monoclinic ThTa<sub>2</sub>O<sub>7</sub> (C2/m) / derived from HSE06, and from the study of self-trapping (r2SCAN, with the carrier's self-interaction removed) / calculated band gap E<sub>g</sub> less the depth of the STH state 2.05 eV